formula	space group	case	functional	remark	result
bare amorphous InGaZnO4	-	Cl atom (bonded to Si) of intact adsorbed SiH2Cl2, coverage 0.86 per nm²	PBEsol ΔSCF on r2SCAN+rVV10 geometries	its lab check passed, but had no case like this; one small patch, and a learned potential made the glass; at best metastable, as a reacted form is lower	core-level Cl 2p3/2 binding energy (from the vacuum level of the adsorbate-free surface, calibrated to one measured line) 206.58 eV
α-quartz SiO2	No. 154	vacancy-Al pair (V_O–Al_Si), charge 0, spin 1/2, about C1 symmetry, nucleus: Al with 3 O at 1.67 to 1.69 Å, part of the defect, 3.09 Å from the atom with the most spin	HSE06	this charge is never the stable one; the isotropic part lacks core polarization	isotropic ²⁷Al hyperfine coupling a 56.9 MHz; axial ²⁷Al hyperfine coupling b (A∥ = a + 2b) 7.63 MHz
diamond cubic Si	-	C-Au pair (C_i–Au_Si), charge -2, Cs symmetry, local vibrational mode: the highest of 2	RPBE at r2SCAN's lattice	-	harmonic wavenumber (64-site cell, one k-point) 982 cm-1
C2* → 2 C* on the Ru(10-11) surface	-	-	rev-vdW-DF2	-	C-C distance in the transition state (breaking bond) 1.90 Å; magnitude of the transition state's imaginary frequency (rigid slab) 277 cm-1; net Bader charge on the adsorbate in the transition state -1.17 e; zero-point correction to the forward barrier -0.04 eV
reaction Mo(PhEt)2(g) + 22/3 (CH3)2NNH2(g) → Mo(s) + 22/3 CH3NCH2(g) + 22/3 HCN(g) + 26/3 CH4(g)	-	PhEt: ethylbenzene	ωB97M(2) with measured sublimation enthalpies	the same calculation in ωB97M-V missed its lab check	reaction enthalpy at 298 K 1.89 eV
SiH3OC(CH3)(CHC(CH3)(O))(ads) → SiH2OC(CH3)(CHC(CH3)(O))(ads) + H(ads) on Ir(111)	-	-	harmonic transition-state theory on RPBE//rev-vdW-DF2	the barrier may be far too high, as the path may not begin at the reactant's lowest pose; it probably has a faster way to split; no saddle was found on the path; further bonds break past the saddle	log10 of the reaction probability per collision from the gas (300 °C) -9.8
fluorinated (-111) facet of m-HfO2 (θ_F = 18.3 nm⁻²)	-	surface F atom (bonded to Hf; 0.5 Å below the adsorbate-free surface's top heavy atom) beside intact adsorbed Mo(CO)6, coverage 0.76 × 10¹⁴ cm⁻²	r2SCAN on r2SCAN+rVV10 geometries	the surface is metastable, as it has a lower form; a bond of the surface opens	Bader charge of F (ground state) -0.68 e; Bader charge of F (with the core hole, counting its charge) 0.04 e
Al2O3 in the amorphous state	-	reaction Al-O + NH3 → Al-NH2 + H-O of one molecule with one Al-O bond, single 1.83 Å bond picked for low TS energy, attacked Al 5-fold coordinated by O, leaving O 3-fold coordinated by Al with its other bonds at 118° and 148° to this one	transition-state theory on r2SCAN+rVV10	not checked against measurements; a learned potential made the glass; other bonds change too; the search is unsure in glasses with a metal; no tunnelling or back reaction	log10 of the rate constant in s⁻¹ (once the molecule is beside the bond, 400 °C) 7.7; log10 of the rate constant in s⁻¹ (once the molecule is beside the bond, 900 °C) 10.1
SiH2Cl2 adsorbed on fluorinated monoclinic ZrO2(-111), with 18.0 F per nm²	-	coverage 0.75 per nm², intact	ωB97M-V//r2SCAN+rVV10	not checked against measurements; the surface is metastable, as it has a lower form	adsorption energy (negative if bound) -0.49 eV
CH4 adsorbed on Ni-terminated δ-Ni2Si(100) (axes b < a < c)	-	-	optB88-vdW//rev-vdW-DF2	the same calculation in rev-vdW-DF2 missed its lab check on binding energies	harmonic free energy of adsorption at 10 Pa (200 °C) 0.65 eV; harmonic free energy of adsorption at 10 Pa (300 °C) 0.82 eV; harmonic free energy of adsorption at 10 Pa (400 °C) 1.00 eV